Computed values

3R-NbSe2, two-dimensional structure, 1L / PBE+D3(BJ) / formation energy from the elements: -0.73 eV atom⁻¹